First-principles data

Crystal	Space group	Case	Method	Transition level above valence band (+4/+2) [eV]	Transition level below conduction band (+4/+2) [eV]	Transition level above valence band (+2/+1) [eV]	Transition level below conduction band (+2/+1) [eV]	Transition level above valence band (-1/-2) [eV]	Transition level below conduction band (-1/-2) [eV]
GeO$_{5}$Sr$_{3}$	P4/ncc	O-site C (C$_{\mathrm{O}}$), Wyckoff position 16g (0.08, 0.66, 0.4)	r2SCAN with HSE06 band edges	1.71	2.91	1.90	2.73	3.33	1.30